Computed values

* SiC(110) (F-43m) with a rhombohedral GeTe(11-20) overlayer: r2SCAN+rVV10 with HSE06 band edges VBM of the film relative to the substrate 1.28 eV, CBM of the film relative to the substrate -0.238 eV
* cubic CaF2(110) with a cubic TmNiSb(110) overlayer: r2SCAN+rVV10 with HSE06 band edges (remark: 4f levels left out) VBM of the film relative to the substrate 7.54 eV, CBM of the film relative to the substrate -1.57 eV
* trigonal CaMg2Bi2(01-11) with an orthorhombic NaMgF3(001) overlayer, coincidence cell 2: r2SCAN+rVV10 with HSE06 band edges VBM of the film relative to the substrate -8.05 eV, CBM of the film relative to the substrate 0.993 eV
* trigonal SiO2(10-10) with a rhombohedral InGaZnO4(11-20) overlayer: r2SCAN+rVV10 with HSE06 band edges VBM of the film relative to the substrate 0.940 eV, CBM of the film relative to the substrate -3.94 eV
* cubic BaSnO3(110) with a tetragonal LaCuOSe(102) overlayer: r2SCAN+rVV10 with HSE06 band edges VBM of the film relative to the substrate 2.68 eV, CBM of the film relative to the substrate 2.72 eV
* monoclinic HgCdO2(100) with a tetragonal CaCrO4(100) overlayer: r2SCAN+rVV10 with HSE06 band edges VBM of the film relative to the substrate -1.58 eV, CBM of the film relative to the substrate 0.133 eV
* tetragonal SnO2(110) with a cubic CdF2(110) overlayer, coincidence cell 3: r2SCAN+rVV10 with HSE06 band edges VBM of the film relative to the substrate -2.34 eV, CBM of the film relative to the substrate 0.0293 eV
* I4/mmm Na4OI2(001) on P42/ncm AuBr(001): r2SCAN+rVV10 with HSE06 band edges VBM of the film relative to the substrate 0.422 eV, CBM of the film relative to the substrate 1.64 eV
* P41212 SiO2(001) on P-3m1 Pr2O2S(0001): r2SCAN+rVV10 with HSE06 band edges (remark: 4f levels left out) VBM of the film relative to the substrate -2.29 eV, CBM of the film relative to the substrate 1.39 eV
* tetragonal TbVO4(100) with a rhombohedral Sb2Te2Se(0001) overlayer: r2SCAN+rVV10 with HSE06 band edges (remark: 4f levels left out) VBM of the film relative to the substrate 3.79 eV, CBM of the film relative to the substrate -0.455 eV
* tetragonal Ba2SnO4(001) with a tetragonal SrO2(001) overlayer: r2SCAN+rVV10 with HSE06 band edges VBM of the film relative to the substrate -0.805 eV, CBM of the film relative to the substrate -0.522 eV
* cubic GaAs(110) with a tetragonal CdZnTe2(100) [zincblende (110)] overlayer: r2SCAN+rVV10 with HSE06 band edges VBM of the film relative to the substrate -0.292 eV, CBM of the film relative to the substrate -0.0684 eV
* P-3m1 Mg3Sb2(0001) on F-43m GaAs(111)A, fit 3: r2SCAN+rVV10 with HSE06 band edges VBM of the film relative to the substrate -0.185 eV, CBM of the film relative to the substrate -0.973 eV
* orthorhombic BaTiO3(010) with a monoclinic Al2O3(100) overlayer, coincidence cell 3: r2SCAN+rVV10 with HSE06 band edges VBM of the film relative to the substrate 0.544 eV, CBM of the film relative to the substrate 3.67 eV
* P-3m1 SrMg2N2(0001) on P63/mmc BaAgSb(0001): r2SCAN+rVV10 with HSE06 band edges VBM of the film relative to the substrate -2.10 eV, CBM of the film relative to the substrate 0.488 eV
* cubic Si(110) with a cubic CdSe(110) overlayer, coincidence cell 2: r2SCAN+rVV10 with HSE06 band edges VBM of the film relative to the substrate -1.28 eV, CBM of the film relative to the substrate -1.01 eV; vs experimental value: the interface of Si with CdSe: valence band offset 1.2 eV (Si's edge is the higher, amorphous Si on cleaved CdSe, photoemission), conduction band offset 0.57 eV (Si's edge is the higher, amorphous Si on cleaved CdSe, staggered gaps, photoemission)
* tetragonal CuGaS2(101) with a cubic ZnSe(110) overlayer: r2SCAN+rVV10 with HSE06 band edges VBM of the film relative to the substrate -0.302 eV, CBM of the film relative to the substrate -0.144 eV
* F-43m BeS(110) on I4/mmm Bi2O2Se(101), fit 2: r2SCAN+rVV10 with HSE06 band edges VBM of the film relative to the substrate -1.11 eV, CBM of the film relative to the substrate 2.02 eV
* tetragonal SrMoO4(001) with a cubic ZnS(100) overlayer: r2SCAN+rVV10 with HSE06 band edges VBM of the film relative to the substrate 2.89 eV, CBM of the film relative to the substrate 1.12 eV
* Fm-3m NaCl(100) on Fm-3m BaO(100), fit 2: r2SCAN+rVV10 with HSE06 band edges VBM of the film relative to the substrate -2.80 eV, CBM of the film relative to the substrate 0.655 eV
* cubic ZnS(110) with an orthorhombic YCrO3(100) overlayer: r2SCAN+rVV10 with HSE06 band edges VBM of the film relative to the substrate -0.707 eV, CBM of the film relative to the substrate 0.322 eV
* Fm-3m NaCl(100) on Pa-3 ZnSe2(100): r2SCAN+rVV10 with HSE06 band edges VBM of the film relative to the substrate -2.31 eV, CBM of the film relative to the substrate 2.72 eV
* P41212 SiO2(001) on P63mc CdS(11-20): r2SCAN+rVV10 with HSE06 band edges VBM of the film relative to the substrate -2.47 eV, CBM of the film relative to the substrate 2.89 eV
* cubic SrTiO3(100) with an orthorhombic Rb2S3(010) overlayer: r2SCAN+rVV10 with HSE06 band edges VBM of the film relative to the substrate 1.60 eV, CBM of the film relative to the substrate 0.658 eV
* trigonal HfS2(0001) with a cubic HfO2(111) overlayer, coincidence cell 2: r2SCAN+rVV10 with HSE06 band edges VBM of the film relative to the substrate -0.905 eV, CBM of the film relative to the substrate 2.68 eV
* hexagonal Ba4Ta2O9(10-10) with a cubic InAs(110) overlayer: r2SCAN+rVV10 with HSE06 band edges VBM of the film relative to the substrate 1.72 eV, CBM of the film relative to the substrate -3.58 eV
* F-43m AlAs(110) on P63mc ZnS(10-10) [4H polytype]: r2SCAN+rVV10 with HSE06 band edges VBM of the film relative to the substrate 0.612 eV, CBM of the film relative to the substrate -0.850 eV
* tetragonal Hg2GeSe4(001) with a cubic PbS(100) overlayer: r2SCAN+rVV10 with HSE06 band edges VBM of the film relative to the substrate 1.38 eV, CBM of the film relative to the substrate 0.704 eV
* orthorhombic La3TaO7(110) with a cubic Xe(111) overlayer: r2SCAN+rVV10 with HSE06 band edges VBM of the film relative to the substrate -2.58 eV, CBM of the film relative to the substrate -0.543 eV
* I4/mmm Ca4Bi2O(001) on Fd-3m Si(111), fit 3: r2SCAN+rVV10 with HSE06 band edges VBM of the film relative to the substrate -0.0890 eV, CBM of the film relative to the substrate -0.282 eV
* monoclinic Ga2O3(100) with a cubic BaSnO3(100) overlayer: r2SCAN+rVV10 with HSE06 band edges VBM of the film relative to the substrate 0.442 eV, CBM of the film relative to the substrate -1.14 eV
* cubic BaZrO3(100) with a tetragonal SrHBr(001) overlayer: r2SCAN+rVV10 with HSE06 band edges VBM of the film relative to the substrate -0.997 eV, CBM of the film relative to the substrate -0.900 eV